r²SCAN+rVV10 gives monoclinic Bi2InO2F5 in Cm an atomic volume of 13.8 Å³ per atom.